First-principles data

[PET-OMat-S (machine-learned potential)] RuRh (R3̄m, no. 166), (112̄0) face, 6.7 Å thick film: surface energy σ = 2.56 J/m2
[DFT-PBE] NiSi (Pmmn, no. 59), (110) face, 8.9 Å thick film: surface energy σ = 0.91 J/m2
[DFT-PBEsol] Cd2HfSnO6 (R3): volume per atom = 12.5 Å3/atom
[RPBE] Hf₂CrN₃ (P3̄m1, no. 164), (101̄0) face, 5.5 Å thick film: calculated electronic band gap = 0.00 eV
[DFT-PBE] Sr3Sc2S6 (I4/mmm): electron band mass = 0.99 mₑ
[DFT-PBEsol] SrSiO3 (Pm-3m), Ga substituting for Si, 1 in 8: energy of substitution = 3.17 eV
[PBE+D3(BJ)] ordered Hf₀.₅Zr₀.₅S₁.₅Te₀.₅ (P3m1, no. 156), substitutional As impurity at the S site (As_S) (site 3 of 3), As doping level: 8.33%: electronic density of states near the Fermi level (within about 0.4 eV) = 0.242 states/eV per atom
[SevenNet-l3i5 (machine-learned potential)] cubic ScN, (001) face, 9.0 Å thick film: surface energy σ = 1.11 J/m2
[DFT (LDA)] InP, (110) face, 10.5 Å thick film (remark: doubtful: it includes the strain energy of another functional's geometry): surface energy σ = 0.78 J/m2 [experimental value: surface energy = 0.86 J/m² (single crystal, (110) face, indentation bend fracture)]
[MACE-MPA-0 (machine-learned potential)] ordered Ge₀.₅Si₀.₅SO (C2, no. 5): Debye temperature derived from elastic moduli = 343.6 K
[DFT-PBE] FeCoB2 (Pmn21): cell length a = 2.991 Å, cell parameter along the b axis = 5.318 Å, length of lattice vector c = 3.956 Å
[LAK] B2 CoAl, neutral vacant Co site (Va_Co), 32 atoms per supercell: electronic density of states near the Fermi level (within about 0.4 eV) = 0.317 states/eV per atom
[DFT-PBEsol] ordered In₀.₄Ga₀.₄Al₀.₂As (R3m, no. 160), (112̄0) face, 6.2 Å thick film: electron affinity (EA) = 4.76 eV
[DFT-PBEsol] NaPO₂ (Imm2, no. 44): static dielectric constant ε_0 = 6.2
[optB88-vdW] vacancy-ordered double perovskite Cs₂TeI₆, substitutional Sb impurity at the Te site (Sb_Te), 1/4 substitution: energy of substitution = -0.32 eV
[DFT-PBEsol] ordered Ta₀.₂₅Nb₀.₇₅O₂ (Cmmm, no. 65), (100) face, 3.5 Å thick film: average nearest-neighbour interatomic distance = 1.969 Å, slab thickness between the outermost nuclei = 2.582 Å, shortest interatomic contact = 1.936 Å